When SrRu₂Te₅ (Cmcm, orthorhombic) is calculated with DFT-r2SCAN, the total magnetic moment per atom is 0.00 μB per atom.
We ran DFT-r2SCAN on TiWSn2 (P21/m) and found that its total magnetic moment per atom is 0.00 μB per atom.
We ran r2SCAN+U on Li₉Al₁₃Cr₆O₃₀ (P2/m, monoclinic) and found that its total magnetic moment per atom is 0.41 μB per atom.
When AgAl₃O₅ (P2₁/c, monoclinic) is calculated with DFT-r2SCAN, the total magnetic moment per atom is 0.00 μB per atom.
We ran r2SCAN+rVV10 on Cs₉MgAs₈Cl₇ (P4̄2m, tetragonal) and found that its total magnetic moment per atom is 0.00 μB per atom.
We ran DFT-r2SCAN on ScGaHfO5 (C2/c) and found that its total magnetic moment per atom is 0.00 μB per atom.
When MnAl₃N₄ (Pm, monoclinic) is calculated with DFT-r2SCAN, the total magnetic moment per atom is 0.50 μB per atom.
We ran DFT-r2SCAN on Zn3BN3 (I-43m) and found that its total magnetic moment per atom is 0.00 μB per atom.
We ran DFT-r2SCAN on LaVMn2 (P4/nmm) and found that its total magnetic moment per atom is 0.00 μB per atom.
When Te₂SeO₉ (P3̄c1, trigonal) is calculated with r2SCAN+rVV10, the total magnetic moment per atom is 0.00 μB per atom.
When FePdSnGeS4 (P63mc) is calculated with r2SCAN+rVV10, the total magnetic moment per atom is 0.00 μB per atom.
We ran r2SCAN+rVV10 on InSnSiN₃ (P2₁, monoclinic) and found that its total magnetic moment per atom is 0.00 μB per atom.
We ran r2SCAN+rVV10 on Cr₂RuSb₆ (Pnnm, orthorhombic) and found that its total magnetic moment per atom is 0.00 μB per atom.
We ran DFT-r2SCAN on Ti₃N₂ (R3̄c, rhombohedral) and found that its total magnetic moment per atom is 0.00 μB per atom.
When MgZn₂Be₂Te₅ (I4̄2d, tetragonal) is calculated with r2SCAN+rVV10, the total magnetic moment per atom is 0.00 μB per atom.
When SrGePN₃ (Cmc2₁, orthorhombic) is calculated with DFT-r2SCAN, the total magnetic moment per atom is 0.00 μB per atom.
We ran r2SCAN+rVV10 on Zn3PtO5 (Pmn21) and found that its total magnetic moment per atom is 0.00 μB per atom.
We ran DFT-r2SCAN on BaSnMoO₆ (P1̄, triclinic) and found that its total magnetic moment per atom is 0.00 μB per atom.
When CaIn₂O₂ (Cm, monoclinic) is calculated with DFT-r2SCAN, the total magnetic moment per atom is 0.00 μB per atom.
We ran r2SCAN+rVV10 on YCuTeS (P21/c) and found that its total magnetic moment per atom is 0.00 μB per atom.
We ran DFT-r2SCAN on Ti₂NiGe₂ (Pmc2₁, orthorhombic) and found that its total magnetic moment per atom is 0.00 μB per atom.
When SrSn₂Se₅ (C2/m, monoclinic) is calculated with DFT-r2SCAN, the total magnetic moment per atom is 0.00 μB per atom.
We ran HSEsol on LiAlSnSe4 (I-4) and found that its total magnetic moment per atom is 0.00 μB per atom.
When MnTi₂GeO₆ (P1̄, triclinic) is calculated with r2SCAN+U, the total magnetic moment per atom is 0.00 μB per atom.